Computed values

## Co(CH2CHCH2)(CO)2 + CH3CH2I → Co(CH2CHCH2)(C2H5)I(CO)2 (gas phase, oxidative addition)
ωB97X-D3(BJ) results
remark: the path may end in a higher isomer of the product
Hirshfeld charge on the Co in the product: 0.04 e

## the gas-phase oxidative addition CoCl2 + SiH2Cl2 → CoH(SiHCl2)Cl2
ωB97X-D3(BJ) results
remark: a species has a lower, rearranged form
Hirshfeld charge on the Co in the product: 0.25 e